Calculated properties

compound & system & functional & remark & result \\
\hline
third TS in the Si-Ge bond-breaking reaction between HF$_2$⁻(aq) and the SiGe model cluster SiH(GeH$_3$)(OH)-GeH$_3$ & 3 further explicit waters, etchant at 1 mol/L, associative path; at this point: Si-F forms & B3LYP-D4/C-PCM & - & Si–Ge_LG distance (LG: leaving group) 6.132 Å; imaginary frequency magnitude 135 cm⁻¹; Si···F distance for the bond being formed 2.462 Å; angle between the forming bond and the leaving-group bond 78 deg \\
a free-standing (11-20) film of 4 cation layers cut from α (corundum, R-3c) Ga2O3 & indexed on a 5.0 × 5.0 × 13.4 Å cell, bare & LDA on r2SCAN+rVV10 geometries & not checked against measurements; it may have no barrier to the lower form; only metastable & γ$_{surf}$ (mean of both faces) 1.8 J/m2; energy relative to the bulk β (C2/m) phase 530.2 meV per cation; absolute difference in E$_{vac}$ between the top and bottom surfaces 0.28 eV \\